Mg3Zn2Te5 (I-4m2), +0.75% uniaxial strain along [001] / DFT (PBEsol) (remark: without LO-TO splitting) / highest Γ-point phonon frequency: 295 cm-1
Cu4AuLa (F-43m, No. 216) / DFT (LDA) / density of states within about 0.2 eV of the Fermi energy: 0.461 states/eV per atom
VSb4 (C2/c) / DFT (r2SCAN) (remark: doubtful: it relaxed to a cell whose proportions differ from the given one's by over 8%) / magnetic moment per atom: 0.6 μ_B/atom
Ir2Si (Fm-3m, No. 225) / hybrid DFT (HSE06) (remark: doubtful: it includes the strain energy of another functional's geometry) / ΔH_f: -0.6 eV per atom
B11 AgTi (P4/nmm, No. 129), +1.6% uniaxial strain along [110] / BEEF-vdW / softest optical mode frequency at q = 0 (negative if unstable): 83.37 cm-1
MoNb2HfC4 (P2/m, No. 10) / PET-OMat-S (machine-learned potential) / Voigt–Reuss–Hill shear modulus: 168.7 GPa / modulus of elasticity (Hill average): 421.3 GPa / Poisson's ratio ν_H in the Hill approximation: 0.249 / longitudinal sound speed in the polycrystalline material: 7.381 km/s / transverse acoustic velocity v_T in polycrystalline form: 4.268 km/s / Debye temperature from elastic wave velocities: 626.8 K
Cu4La4O4SSe3 (P4mm, No. 99) / DFT (PBEsol) / unit cell dimension a: 5.658 Å / lattice parameter c: 8.564 Å / density: 6.921 g/cm3 / avg. NN distance r_NN: 2.376 Å
AlGa2HgBa (I-4m2, No. 119) / DFT (r2SCAN) (remark: without LO-TO splitting) / highest Γ-point phonon frequency: 228 cm-1